Simulation summary

| Compound | Space group | Case | Functional | Result |
|---|---|---|---|---|
| rutile-type calcium dibromide | - | (001)-oriented surface, 8.8 Å film | GGA-PBEsol | E$_{surf}$ 0.37 J/m2 |
| Zr$_2$CoP | P2$_1$/m | - | RPBE | DOS within ~0.2 eV of E$_F$ 0.828 states/eV per atom |